| compound | space group | case | theory | remark | result |
|---|---|---|---|---|---|
| GeO2 in the amorphous state | - | reaction Ge-O + HF → Ge-F + H-O of one molecule with one Ge-O bond, at one 1.75 Å bond picked as typical, with the attacked Ge bonded to 4 O, and the leaving O to 2 Ge at an angle of 132° to the bond, in the product | r2SCAN+rVV10 | a learned potential made the glass; the attacked bond doesn't fully break | net atomic charge on the attacked Ge (Bader) 2.56 e; AIM charge on the departing oxygen atom -1.30 e; net Bader charge on the reacting molecule's F -0.76 e; Bader charge on the transferred H atom 0.69 e |
| Si36N22C28H54 model of a-SiCN:H at 39 at% H | - | reaction Si-C + H2 → Si-H + H-C of one molecule with one Si-C bond, at one 1.89 Å bond picked for a low product, with the attacked Si bonded to 1 H, 1 N and 2 C, and the leaving C to 1 H and 3 Si at angles of 90°, 110° and 146° to the bond | PBE0-D3(BJ) on r2SCAN+rVV10 geometries | the glass is a bond-switching model | calculated Γ-point band gap of the cell before the molecule is introduced 5.49 eV; calculated cell bandgap at the Γ point with the molecule adjacent, prior to reaction 5.59 eV; calculated E_LUMO − E_HOMO at Γ for the TS cell 5.50 eV; calculated Eg (supercell, Γ, product state) 5.56 eV |
| Ni | Fm-3m, no. 225 | foreign Ag atom on the (111) crystal face, unreconstructed, with the A step (close-packed, with a square microfacet), on the vicinal (557) surface with terraces 12.0 Å wide, one Ag per 7.3 Å of step, with Ag in place of a top-layer Ni atom in the terrace's middle | PBEsol | converged only to about 0.04 eV | work function change relative to the clean surface -0.05 eV |
| reaction Ir(C2H4)2(Cp)* → Ir(cyclo[CCHCHCHCH])(C2H4)2* + H* on Si-terminated IrSi(011) (axes b < a < c) | - | - | RPBE//rev-vdW-DF2 | an adsorbed state has a lower form, perhaps behind a barrier; the reactant is unbound in this method, so this means little | reaction barrier measured from the adsorbed reactant 0.90 eV |
| the aqueous cleavage of the Si-N bond of Si(NH2)2F-NHSiH3 (a cluster model of silicon nitride) by F⁻ | - | 6 further explicit waters, etchant at 1 mol/L, associative path | ωB97M-V/SMD//B3LYP-D4 | this method missed its lab check; probably overstates the barrier, as another protonated group would leave first; ωB97M-V's Si-N barriers are far below those from measured etch rates | ΔG‡ component at 25 °C from the electronic energy in vacuum 53.4 kJ mol⁻¹; implicit solvation contribution to the free energy barrier at 25 °C 14.4 kJ mol⁻¹; vibrational zero-point term in the activation Gibbs energy at T = 25 °C -4.5 kJ mol⁻¹; thermal enthalpy contribution to ΔG‡ at 25 °C -0.7 kJ mol⁻¹; −TΔS contribution to ΔG‡ at 25 °C 0.3 kJ mol⁻¹ |
| amorphous Si3N4 with 4.3 NH2 and 4.3 NH per nm² | - | etch step (*N)3SiF + HF(g) + H2O(g) → (*N)2SiF2 + *NH + H2O(g) (HF breaking the Si-N back bond, with H2O as the proton's relay), at a site where one Si atom starts bonded to F at 1.59, N at 1.73, N at 1.76, N at 1.78 Å, 1.16 nm² cell | HSE06-D3(BJ)//r2SCAN+rVV10 | not checked against measurements; its edge-sharing tetrahedra may be unusually reactive; one patch of a glass that a learned potential made; one site of one small amorphous model; the surface is metastable, as it has a lower form | reaction energy ΔE = E(separated products) − E(separated reactants) -0.33 eV |
| corundum (Al2O3) | - | hydrogen interstitial neighboring a substitutional germanium impurity at the aluminum site, charge +1, spin 1/2, about C1 symmetry, nucleus: Ge with 5 O at 1.82 to 2.14 Å, part of the defect and with the most spin | PBEsol on HSE06 geometries | this charge is never the stable one; the isotropic part lacks core polarization | isotropic ⁷³Ge hyperfine constant -1300 MHz; ⁷³Ge dipolar hyperfine constant T (A∥ = a_iso + 2T) -5.83 MHz |
| dissociation of TaH2Cl⁻ into TaHCl⁻ and H in the gas phase | - | - | ωB97M-V//ωB97X-D3(BJ) | not checked against measurements; a ground state's spin is unsure | fragmentation energy at 0 K 2.83 eV |
| MoI_ad → Mo_ad + I_ad on MoSi2(10-11) (hexagonal, Si termination) | - | - | RPBE//rev-vdW-DF2 | the surface itself rearranges; the saddle is mainly another motion than the bond's breaking | reaction barrier measured from the adsorbed reactant 1.16 eV |
| reaction Ir(MeCp)(chd)* → Ir(cyclo[C(CH2)CHCHCHCH])(chd)* + H* on Ir(211) | - | chd: 1,3-cyclohexadiene | RPBE//rev-vdW-DF2 | - | reaction barrier measured from the adsorbed reactant 1.50 eV; saddle-point energy with respect to the gaseous reactant -0.45 eV |
| aqueous cleavage of the Si-O bond of Si(C3H7)(OH)2-OSiH3 (a cluster model of a low-k film or a silane's monolayer) by water (helped by H3PO4) | - | 3 further explicit waters, etchant at 1 mol/L, an alternative to the lowest path found, direct path with no adduct | PBE0-D3(BJ)/SMD//B3LYP-D4 | this method missed its lab check | effective activation Gibbs energy at 25 °C (maximum rise above the lowest preceding minimum, reactants included) 96.0 kJ mol⁻¹ |
| Ru (0001), bare | - | trichloro(cyclopentadienyl)hafnium adsorbed on a full inhibitor layer of bis(dimethylamino)dimethylsilane (bound by SiMe2(NMe2)2 → SiC6H17N2* + ½ H2; 1.9 per nm²), 1.57 nm² cell | transition-state theory on optB88-vdW//r2SCAN+rVV10 | not checked against measurements; with estimated vibrations | base-10 logarithm of the rate constant for desorption of the intact molecule in s⁻¹ at 150 °C 10.3; base-10 logarithm of the rate constant for desorption of the intact molecule in s⁻¹ at 250 °C 11.7; base-10 logarithm of the rate constant for desorption of the intact molecule in s⁻¹ at 350 °C 12.7 |
| gaseous RhOI | - | name: iodooxorhodium | ωB97M-V//ωB97X-D3(BJ) | a ground state's spin is unsure; spin-contaminated | energy change on structural relaxation of the cation after vertical ionization -0.07 eV |
| 0°-aligned MoS2/MoS2 bilayer (bottom layer AbA, top layer BcB) | - | sites lettered from the bottom, anions in capitals, doped by two symmetric gates, carriers at 300 K, atoms held fixed | rev-vdW-DF2 with spin-orbit coupling | not checked against measurements | carrier fraction in layer 1 (counted from the bottom) at 3×10¹³ cm⁻² hole doping 0.47; carrier fraction in layer 2 (counted from the bottom) at 3×10¹³ cm⁻² hole doping 0.53; carrier fraction in layer 1 (counted from the bottom) at 1×10¹³ cm⁻² hole doping 0.47; carrier fraction in layer 2 (counted from the bottom) at 1×10¹³ cm⁻² hole doping 0.53; carrier fraction in layer 1 (counted from the bottom) at 0.3×10¹³ cm⁻² hole doping 0.46; carrier fraction in layer 2 (counted from the bottom) at 0.3×10¹³ cm⁻² hole doping 0.54 |
| otherwise H-covered Si(001)-2×1 | - | reaction Cl* + H* → HCl(g) (recombinative desorption) at neighbouring atoms of two dimers in one row (Si-Cl and Si-H), 2.36 nm² cell | r2SCAN+rVV10 | not checked against measurements | energy of reaction to the separated products 3.16 eV |
| W (110), bare | - | Mo(CO)6 adsorbed on a full inhibitor layer of ethanethiol (bound by EtSH → C2H5S* + ½ H2; 6.1 per nm²), 1.48 nm² cell | r2SCAN+rVV10 | - | shortest O–H distance between the molecule and an inhibitor (O in the molecule, H in the inhibitor) 2.60 Å; h(Mo) of the precursor above the uppermost heavy atom of the unperturbed layer 3.8 Å; net molecular charge in the adsorbed state (Bader partitioning) -0.04 e |
| gas-phase DEA reaction HfHCl2 + e⁻ → HfHCl⁻ + Cl | - | - | ωB97M-V//ωB97X-D3(BJ) | not checked against measurements | thermodynamic energy threshold E_thr at 0 K 4.36 eV |
| gas-phase oxidative addition WCp2 + H2 → WH2Cp2 | - | - | transition-state theory with Eckart tunneling on r2SCAN-D4//ωB97X-D3(BJ) | the same calculation in ωB97M-V missed its lab check on rates; spin-contaminated; needs a change of spin, so may be far slower; may be far slower at low pressure; strong spin-orbit coupling is left out | log10 of the high-pressure-limit rate constant (cm³ molecule⁻¹ s⁻¹) for the singlet pathway at 100 °C -17.5; log10 of the high-pressure-limit rate constant (cm³ molecule⁻¹ s⁻¹) for the singlet pathway at 200 °C -16.2; log10 of the high-pressure-limit rate constant (cm³ molecule⁻¹ s⁻¹) for the singlet pathway at 300 °C -15.3; log10 of the high-pressure-limit rate constant (cm³ molecule⁻¹ s⁻¹) for the singlet pathway at 400 °C -14.6 |
| a free-standing (-111) film of 6 cation layers cut from monoclinic (P21/c) ZrO2 | - | with 2 H2O taken up on each face per 44 Å² cell | one-shot HSE06 on r2SCAN+rVV10 orbitals and geometries | this method missed its lab check; sensitive to the arrangement of H; the k-mesh can miss a band edge | ionization energy from the bulk VBM averaged over both surfaces 7.35 eV |
| TaN | P-6m2, no. 187 | WC-type structure, under a constant hydrostatic pressure of 4 GPa, in tension along [0001], other stresses relaxed, stress and strain counted from the hydrostatic state | r²SCAN | - | length of the most stretched Ta–N bond at 12.5% tensile strain 2.319 Å; length of the most stretched Ta–N bond at 15% tensile strain 2.343 Å |
| Al3Sc | Pm-3m, no. 221 | substitutional Mg solute on the Al site at a coherent (111) twin boundary, a mirror twin | RPBE on rescaled r2SCAN geometries (VASP) | not checked against measurements; the reference site may not be converged | segregation energy at the site closest to the fault plane (negative = bound) 0.039 eV; segregation energy at the lowest-energy site near the fault (negative = bound) 0.015 eV |
| O vacancy near the SiO2/Si3N4 interface | - | 2.7 Å into the amorphous SiO2 from interface 1, at a site bonded to 2 Si | TASK | one site in one model; one charge is only metastable; the same calculation in HSE06 missed its lab check | trap energy ET − EV for the -1/-2 transition, with respect to the a-Si3N4 valence band 4.76 eV |
| bare TiSi2 (C54) (001) | - | reaction AcOH → OAc* + H* (by O-H scission, with further changes of bonds; AcOH = acetic acid), 1.57 nm² cell | RPBE//r2SCAN+rVV10 | r2SCAN+rVV10 missed its lab check on barriers; its electronic state is in doubt; other bonds change too; the slab has a lower form | energy of the transition state with respect to the separated reactants -0.05 eV |
| Al on In's site near the interface of amorphous Al2O3 on amorphous In3GaZn2O8 | - | 2.3 Å into the amorphous In3GaZn2O8 from interface 1 | HSE06 | one site in one model; shallow levels aren't counted | q(EF = E_VBM), a-In3GaZn2O8 2 e; equilibrium charge state at EF = EC in a-In3GaZn2O8 0.00 e |